- VPd2Zn (space group P4/mmm), neutral Pd-on-Zn antisite defect (Pd_Zn), 32-atom cell, from the pure elements: r2SCAN+SOC (remark: doubtful: it includes the strain energy of another functional's geometry) formation energy 0.6 eV
- Sc4MoAl3 (space group I4/mmm), Ti substituting for Sc, 12.5% Ti: r2SCAN meta-GGA (remark: doubtful: the average over energy may be far from the value at the Fermi level itself, and can even change the other way) density of states within about 0.4 eV of the Fermi level 0.471 states/eV per atom
- Ti4InSnC2 (space group P-6m2): PET-MAD-S 1.6 (machine-learned potential) shear modulus (Hill average) 89.45 GPa, Young's modulus (Hill average) 215.7 GPa, elastic constant C11 244.7 GPa, elastic constant C12 68.44 GPa, elastic constant C13 60.38 GPa, elastic constant C33 231.1 GPa
- KZnSb (space group P-6m2): GAM calculated gap between filled and empty levels 0.185 eV
- ZnO (space group P3m1), neutral O interstitial (O_i), 30-atom cell, O-rich: WC (remark: doubtful: it includes the strain energy of another functional's geometry) formation energy 1.8 eV
- Nb5C2 (space group C2/c), (110) surface, 10.0 Å film: HSE06 hybrid DFT (remark: doubtful: it includes the strain energy of another functional's geometry) surface energy 2.9 J/m²
- Fe4Co(010) (space group Fmmm), 7.9 Å film: DFT (PBEsol) magnetic moment 2.3 μB per atom
- CoBr2 (space group P-3m1), sheet, 4 layers: r2SCAN+rVV10 mean distance to the nearest neighbour 2.578 Å, height between the outermost atoms 21.11 Å, mean spacing of the layers 6.086 Å
- YCu2Si2 (space group I4/mmm): PET-OMAD-S (machine-learned potential) formation energy -0.7 eV per atom
- Rh2CuGe (space group Fm-3m), neutral Ge vacancy, 32-atom cell: r2SCAN meta-GGA density of states within about 0.4 eV of the Fermi level 0.758 states/eV per atom
- NaGaO2(110) (space group I-42d), 5.5 Å film: DFT (PBEsol) calculated smallest direct gap 2.423 eV
- Ce3FeAlS7 (space group P63), neutral S vacancy (site 1 of 3), 24-atom cell, from the pure elements: DFT (PBEsol) formation energy 3.5 eV
- BaWO4 (space group C2/c), As at the W position (As_W), 1 in 4: r2SCAN meta-GGA net spin moment of the cell 1 μB, largest spin moment on one atom 0.208 μB
- Nb6VPd(100) (space group I4/mmm), 11.4 Å film: SG4 (remark: doubtful: it includes the strain energy of another functional's geometry) surface energy 2.4 J/m²
- VRh (space group P4/mmm), Ag substituting for V, 1 in 16: r2SCAN meta-GGA density of states within about 0.4 eV of the Fermi level 1.034 states/eV per atom
- ZrV2Ga4(101) (space group I4/mmm), 12.0 Å film: r2SCAN+D3(BJ)-ATM density of states within about 0.2 eV of the Fermi level 0.586 states/eV per atom